Hf6PdIn2 (P-62m), neutral H at an interstitial site (H_i), 27-atom cell, from the pure elements; HSE06 (remark: doubtful: it includes the strain energy of another functional's geometry); E_f -0.78 eV
Zr3Ga3Al, (100)-oriented slab, about 10 Å thick (on the ordered crystal's own axes), with Cd for the outermost Al; PBEsol; computed Eg 0.00 eV
Sr2MgAu (P4/mmm), (110) surface, 13.4 Å film; LDA (remark: doubtful); near-Fermi-level density of states (DOS, window half-width ≈ 0.2 eV) 0.884 states/eV per atom
TiTa2NbC3 (R3m), neutral C vacancy (VC) (next to 3 Nb and 3 Ta), 28-atom cell, from the pure elements; r2SCAN; E_f 2.00 eV
H6AlO4Br (C2/c); r2SCAN+D3(BJ); computed largest eigenvalue gap in the neighborhood of the Fermi level 5.555 eV; computed energy gap between occupied and unoccupied states 5.555 eV
Sc2Ru3In (Cmmm), (100) surface, 8.8 Å film; LDA (VWN); computed Eg 0.00 eV
CsInBr3 (R-3); HSE06; computed largest eigenvalue gap in the neighborhood of the Fermi level 1.437 eV; computed energy gap between occupied and unoccupied states 1.437 eV
(010)-oriented CeY3S6 surface (P21/m), 5.9 Å film; PBEsol; CBM depth below vacuum 3.74 eV